Computed values

rev-vdW-DF2 run on Mo((CH3)3CN)2(N(CH3)2)2 adsorbed on Mo(110) precovered with 24.0 B per nm², slab cell with a surface area of 1.75 nm² (remark: the search may have missed a lower arrangement of the layer) finished: shortest bond from adsorbate Mo to surface B = 2.68 Å, shortest bond from adsorbate N to surface B = 1.52 Å, C-C bond length within the adsorbate = 1.54 Å, longest Mo-N bond length within the adsorbate = 2.39 Å, longest C-N bond length within the adsorbate = 1.49 Å
ωB97M-V//r2SCAN+rVV10 run on amorphous SiO2 with 4.1 OH per nm², MoO2Cl2 adsorbed on a full inhibitor layer of (3-aminopropyl)triethoxysilane (bound by APTES + H* → SiC7H18NO2* + C2H6O; 1.4 per nm²), less one molecule per cell,, 1.45 nm² cell (remark: not checked against measurements; one patch of a glass that a learned potential made; the slab has a lower form) finished: molecular adsorption energy (negative if bound) = -1.29 eV